First-principles data

Crystal, Symmetry, Theory, Remark, Calculated density [g/cm^3], Mean nearest-neighbour (NN) spacing [Å], a-axis length [Å], b [Å], c-axis length [Å], Average nearest-neighbor distance at the 10-coordinate Co site [Å]
Co₂FeSn₃, "Cmmm, orthorhombic", GGA-PBEsol, not the ground state, 8.833, 2.596, 5.248, 8.981, 4.227, 2.603